DFT results

Compound, Case, Functional, Nearest-neighbor distance from the molecule's O to surface Mo [Å], h(Mo) of the precursor above the uppermost heavy atom of the unperturbed layer [Å], Bader charge of the adsorbate [e]
bare molybdenum(110), "Mo(CO)6 adsorbed on a full inhibitor layer of aniline (bound by aniline → C6H6N* + ½ H2; 2.6 per nm²), less one molecule per cell,, supercell area of 1.54 nm²", r2SCAN+rVV10, 2.25, 2.7, -0.29